the Σ3 (112)[1-10] symmetric tilt grain boundary in rock-salt TiN was studied in r²SCAN, where its smallest distance between two N atoms equals 2.40 Å, its minimum N–Ti separation equals 1.99 Å and its smallest distance between two Ti atoms equals 2.50 Å.

Within r²SCAN, the (41-54) twin boundary in WC-type TaN (remark: a lower structure may exist) is found to have a smallest distance between two N atoms of 2.52 Å, a minimum N–Ta separation of 1.99 Å and a smallest distance between two Ta atoms of 2.78 Å.